{"compound": "(11-20) rhombohedral Ti3MoC4 surface", "space_group": "R-3m, no. 166", "system": "film thickness 7.6 Å", "method": "DFT (PBEsol)", "computed E_g [eV]": 0.00}
{"compound": "cubic ZnO2", "system": "Nb_Zn, 1/8 substitution", "method": "DFT (PBEsol)", "remark": "doubtful", "cell spin magnetic moment [μB]": 0.111, "largest local magnetic moment (spin contribution) [μB]": 0.416}
{"compound": "orthorhombic NiGe", "space_group": "Pnma", "system": "(010) surface, 3.4 Å film", "method": "MACE-MPA-0 (machine-learned potential)", "E_surf [J/m2]": 1.10}
{"compound": "chalcopyrite CdSnP2", "space_group": "I-42d", "system": "Mo substituting for Sn, 1 in 8", "method": "PET-OMat-S (machine-learned potential)", "substitutional energy [eV]": 1.18}
{"compound": "(1 0 0) tetragonal Au2AgIn surface", "space_group": "I-4m2, no. 119", "system": "film thickness 6.1 Å", "method": "HSE06 hybrid DFT", "computed E_g [eV]": 0.00}
{"compound": "orthorhombic ordered Sc0.2Al0.8N", "space_group": "Immm, no. 71", "method": "r2SCAN meta-GGA", "hole effective mass m_h* harmonically averaged over directions [m0]": 0.504}
{"compound": "orthorhombic Cu2GeS3", "space_group": "Imm2, no. 44", "system": "Cd_Cu, 1/10 substitution", "method": "HSEsol", "DOS within ~0.4 eV of E_F [states/eV per atom]": 0.089}
{"compound": "hexagonal KLiSO4", "space_group": "P63, no. 173", "method": "PBE0", "computed widest gap in the density of states around E_F [eV]": 8.043, "computed energy gap between occupied and unoccupied states [eV]": 8.043}